With DFT (r2SCAN), we obtain for hafnium diarsenide (No. 140) a mean Bader basin volume (Hf) of 13.7 Å³ and a mean Bader basin volume (As) of 22.2 Å³.